Calculated properties

PBEsol gives trigonal PdRu6Sn4 (P3m1) a density of states within about 0.4 eV of the Fermi level of 1.002 states/eV per atom, a spin polarisation near the Fermi level of -5.05 % and a largest spin moment on one atom of 0.529 μB.

PBEsol predicts that tetragonal Lu2Mn2O3Se2 (I4/mmm) (lattice parameters set to Lu2Fe2O3Se2 values) has a magnetic moment of 0.80 μB per atom.